DFT results

| crystal | symmetry | functional | formation energy [eV per atom] |
|---|---|---|---|
| Fe1 V5 | #123 | MACE-MPA-0 (machine-learned potential) | -0.09 |